First-principles data

At the LAK on r2SCAN geometries level, a Zn atom (bonded to 4 O; 3.43 Å from the defect) at an O vacancy holding two H (charge 0; as two H on metals; the missing O was bonded to 3 In and 1 Zn; nearest metals Zn at 1.9 Å, In at 2.2 Å, In at 2.2 Å, In at 2.3 Å and Ga at 3.1 Å) in amorphous InGaZnO4 (cooled at 3 K/ps) (remark: such values missed their lab check; a learned potential made the glass) shows a quadrupole coupling C_Q of ⁶⁷Zn of 42.1 MHz.